Simulation summary

Ga2Al4O9 [P3c1] was studied in DFT-r2SCAN, where its bulk modulus K equals 248 GPa.